Computed values

Compound & Space group & Functional & Remark & Result \\
\hline
InO3Ti & R3c & MACE-MPA-0 (machine-learned potential) & - & GH 50.51 GPa; VRH-averaged elastic modulus E 136.8 GPa; Γ-point frequency of the computational cell's topmost phonon branch 578.6 cm-1; Poisson's ratio (Voigt–Reuss–Hill average) 0.354; polycrystalline P-wave velocity 6.153 km/s; aggregate shear-wave velocity VS 2.922 km/s \\
Al6Co & C2/m & MEAM (force field) & - & GH 38.46 GPa; VRH-averaged elastic modulus E 102.3 GPa \\
ordered W0.5Mo0.5Si2 & Cmmm & PET-OMAD-S (machine-learned potential) & - & GH 164.1 GPa; VRH-averaged elastic modulus E 390.3 GPa; Poisson's ratio (Voigt–Reuss–Hill average) 0.189; polycrystalline P-wave velocity 7.250 km/s; aggregate shear-wave velocity VS 4.489 km/s; Debye characteristic temperature from elastic data 621.6 K \\
OP2Si2 & Cmc21 & SevenNet-0 (machine-learned potential) & - & GH 21.10 GPa; VRH-averaged elastic modulus E 50.78 GPa \\
ordered ZnTe0.25Se0.75 & P-43m & MACE-MPA-0 (machine-learned potential) & - & GH 23.65 GPa; VRH-averaged elastic modulus E 61.72 GPa; second-order elastic constant C11 72.02 GPa; second-order elastic constant C12 43.05 GPa; second-order elastic constant C44 32.86 GPa; Poisson's ratio (Voigt–Reuss–Hill average) 0.305 \\
Sn3PbSe2S2 & P4/mmm & DFT (r2SCAN) & - & GH 30.98 GPa; VRH-averaged elastic modulus E 78.53 GPa; Poisson's ratio (Voigt–Reuss–Hill average) 0.267; polycrystalline P-wave velocity 3.981 km/s; aggregate shear-wave velocity VS 2.244 km/s; Debye characteristic temperature from elastic data 249.3 K \\
Ge2Ni5Pt3Si2 & P3m1 & MACE-MPA-0 (machine-learned potential) & - & GH 28.90 GPa; VRH-averaged elastic modulus E 81.15 GPa; second-order elastic constant C11 238.4 GPa; second-order elastic constant C12 185.5 GPa; second-order elastic constant C13 117.1 GPa; second-order elastic constant C33 122.6 GPa \\
Hg2S2TeZn & Imm2 & DFT-PBE & - & GH 18.04 GPa; VRH-averaged elastic modulus E 48.04 GPa; Γ-point frequency of the computational cell's topmost phonon branch 276.3 cm-1; Hg2ZnTe3–Hg2ZnS3 mixing energy (Imm2 endmembers as reference) 21.57 meV per atom; Poisson's ratio (Voigt–Reuss–Hill average) 0.332; polycrystalline P-wave velocity 3.289 km/s \\
Al3CuPt & P3m1 & EAM (force field) & doubtful: it relaxed to a cell whose proportions differ from the given one's by over 8% & GH 12.62 GPa; VRH-averaged elastic modulus E 36.12 GPa; second-order elastic constant C11 108.5 GPa; second-order elastic constant C12 99.77 GPa; second-order elastic constant C13 59.99 GPa; second-order elastic constant C33 130.8 GPa \\
NbO15Ta5 & P1 & SevenNet-0+D3(BJ) (machine-learned potential) & - & GH 52.97 GPa; VRH-averaged elastic modulus E 139.1 GPa; Γ-point frequency of the computational cell's topmost phonon branch 931.1 cm-1; Ta2O5–Nb2O5 mixing energy (Cm endmembers as reference) 1.749 meV per atom; Poisson's ratio (Voigt–Reuss–Hill average) 0.314; polycrystalline P-wave velocity 5.103 km/s \\
ordered In0.8Ga0.2Sb & R3m & PET-OMAD-S (machine-learned potential) & - & GH 21.17 GPa; VRH-averaged elastic modulus E 54.36 GPa; second-order elastic constant C11 73.53 GPa; second-order elastic constant C12 26.04 GPa; second-order elastic constant C13 24.68 GPa; second-order elastic constant C33 80.28 GPa \\
Ba4FeO12Ta2Ti & I4/mmm & SevenNet-0 (machine-learned potential) & - & GH 68.65 GPa; VRH-averaged elastic modulus E 175.8 GPa; Γ-point frequency of the computational cell's topmost phonon branch 782.6 cm-1; Ba2FeTaO6–Ba2TiTaO6 mixing energy (P4/mmm endmembers as reference) -51.97 meV per atom; Poisson's ratio (Voigt–Reuss–Hill average) 0.281; polycrystalline P-wave velocity 5.625 km/s \\
MgS6Se2Zn7 & P3m1 & PET-OMat-S (machine-learned potential) & - & GH 29.26 GPa; VRH-averaged elastic modulus E 75.97 GPa; second-order elastic constant C11 105.0 GPa; second-order elastic constant C12 46.60 GPa; second-order elastic constant C13 35.45 GPa; second-order elastic constant C33 119.8 GPa \\
In3AlO6 & R3 & DFT-PBEsol & - & GH 76.82 GPa; VRH-averaged elastic modulus E 201.5 GPa; second-order elastic constant C11 319.2 GPa; second-order elastic constant C12 155.5 GPa; second-order elastic constant C13 110.6 GPa; second-order elastic constant C33 240.1 GPa \\
Cd2Cl6Mg & P-31m & SevenNet-0+D3(BJ) (machine-learned potential) & - & GH 9.41 GPa; VRH-averaged elastic modulus E 24.21 GPa; Γ-point frequency of the computational cell's topmost phonon branch 248.6 cm-1; MgCl2–CdCl2 mixing energy (P-3m1 endmembers as reference) 5.338 meV per atom; Poisson's ratio (Voigt–Reuss–Hill average) 0.286 \\
AsK2Mg2Sb & Imma & DFT-PBEsol & - & GH 16.31 GPa; VRH-averaged elastic modulus E 40.29 GPa; Γ-point frequency of the computational cell's topmost phonon branch 292.3 cm-1; KMgAs–KMgSb mixing energy (P4/nmm endmembers as reference) 8.925 meV per atom; Poisson's ratio (Voigt–Reuss–Hill average) 0.235; polycrystalline P-wave velocity 3.906 km/s \\
CdIn4O8Zn & F-43m & DFT-PBE & - & GH 49.02 GPa; VRH-averaged elastic modulus E 130.5 GPa; Γ-point frequency of the computational cell's topmost phonon branch 591.9 cm-1; ZnIn2O4–CdIn2O4 mixing energy (Fd-3m endmembers as reference) 9.733 meV per atom; Poisson's ratio (Voigt–Reuss–Hill average) 0.332; polycrystalline P-wave velocity 5.459 km/s \\
Rb2CdI3Cl & Immm & PET-MAD-S 1.6 (machine-learned potential) & - & GH 6.39 GPa; VRH-averaged elastic modulus E 16.90 GPa; Γ-point frequency of the computational cell's topmost phonon branch 200.7 cm-1; Poisson's ratio (Voigt–Reuss–Hill average) 0.323; polycrystalline P-wave velocity 2.456 km/s; aggregate shear-wave velocity VS 1.256 km/s \\
AlInO3 & R32 & DFT-PBEsol & - & GH 90.14 GPa; VRH-averaged elastic modulus E 235.3 GPa; second-order elastic constant C11 355.3 GPa; second-order elastic constant C12 169.8 GPa; second-order elastic constant C13 121.3 GPa; second-order elastic constant C33 293.7 GPa \\
AgCo2NaO4 & C2/m & DFT-PBEsol & - & GH 44.20 GPa; VRH-averaged elastic modulus E 121.3 GPa; Poisson's ratio (Voigt–Reuss–Hill average) 0.373; polycrystalline P-wave velocity 5.740 km/s; aggregate shear-wave velocity VS 2.586 km/s \\
HfNb5N6 & P-6m2 & SevenNet-l3i5 (machine-learned potential) & - & GH 144.4 GPa; VRH-averaged elastic modulus E 373.2 GPa; second-order elastic constant C11 498.3 GPa; second-order elastic constant C12 206.8 GPa; second-order elastic constant C13 200.5 GPa; second-order elastic constant C33 482.1 GPa \\
AsHgNaSb3Sc3 & R3m & PET-OMat-S (machine-learned potential) & - & GH 10.73 GPa; VRH-averaged elastic modulus E 29.38 GPa; Γ-point frequency of the computational cell's topmost phonon branch 261.4 cm-1; NaSc3HgSb4–NaSc3HgAs4 mixing energy (P-43m endmembers as reference) -3.448 meV per atom \\
ordered TiSi0.5Ge0.5 & Pmn21 & MACE-MPA-0 (machine-learned potential) & - & GH 77.05 GPa; VRH-averaged elastic modulus E 196.6 GPa; Poisson's ratio (Voigt–Reuss–Hill average) 0.276; polycrystalline P-wave velocity 6.852 km/s; aggregate shear-wave velocity VS 3.811 km/s; Debye characteristic temperature from elastic data 508.2 K \\
HfNbO6Sr2 & P21/c & SevenNet-0 (machine-learned potential) & - & GH 57.32 GPa; VRH-averaged elastic modulus E 152.7 GPa; Γ-point frequency of the computational cell's topmost phonon branch 688.0 cm-1; SrHfO3–SrNbO3 mixing energy (Pnma endmembers as reference) 42.90 meV per atom; Poisson's ratio (Voigt–Reuss–Hill average) 0.332; polycrystalline P-wave velocity 5.890 km/s \\
AlAs5Ga2In2 & R3m & DFT-PBE & doubtful & GH 30.22 GPa; VRH-averaged elastic modulus E 76.76 GPa; second-order elastic constant C11 98.50 GPa; second-order elastic constant C12 37.63 GPa; second-order elastic constant C13 28.35 GPa; second-order elastic constant C33 115.0 GPa \\
GeSi3C3Sn & Cm & PET-OMat-S (machine-learned potential) & - & GH 92.28 GPa; VRH-averaged elastic modulus E 225.9 GPa; Poisson's ratio (Voigt–Reuss–Hill average) 0.224; estimated Vickers hardness (empirical correlation) 13.93 GPa \\
CuIr & P-6m2 & MACE-MPA-0 (machine-learned potential) & - & GH 91.86 GPa; VRH-averaged elastic modulus E 244.9 GPa; second-order elastic constant C11 443.7 GPa; second-order elastic constant C12 234.4 GPa; second-order elastic constant C13 137.9 GPa; second-order elastic constant C33 340.3 GPa \\
zinc metasilicate & R32 & rigid-ion Morse (force field) & - & GH 73.55 GPa; VRH-averaged elastic modulus E 198.5 GPa; second-order elastic constant C11 344.8 GPa; second-order elastic constant C12 187.5 GPa; second-order elastic constant C13 110.3 GPa; second-order elastic constant C33 473.0 GPa \\
LiMo2NaO6 & R32 & PET-MAD-S 1.6 (machine-learned potential) & - & GH 77.03 GPa; VRH-averaged elastic modulus E 194.0 GPa; Γ-point frequency of the computational cell's topmost phonon branch 773.0 cm-1 \\
Ge2HfSi2Ti & C2 & MACE-MPA-0 (machine-learned potential) & - & GH 87.06 GPa; VRH-averaged elastic modulus E 216.2 GPa; Poisson's ratio (Voigt–Reuss–Hill average) 0.242; polycrystalline P-wave velocity 5.881 km/s; aggregate shear-wave velocity VS 3.433 km/s; Debye characteristic temperature from elastic data 449.6 K \\
ZrGeSi4N8 & F-43m & GFN1-xTB (tight binding) & - & GH 97.18 GPa; VRH-averaged elastic modulus E 251.6 GPa; Γ-point frequency of the computational cell's topmost phonon branch 887.4 cm-1; GeSi2N4–ZrSi2N4 mixing energy (Fd-3m endmembers as reference) -220.7 meV per atom; Poisson's ratio (Voigt–Reuss–Hill average) 0.294; polycrystalline P-wave velocity 8.411 km/s \\
BiSSbTe2 & R3m & DFT (LDA) & - & GH 28.44 GPa; VRH-averaged elastic modulus E 71.21 GPa; second-order elastic constant C11 92.99 GPa; second-order elastic constant C12 27.13 GPa; second-order elastic constant C13 33.52 GPa \\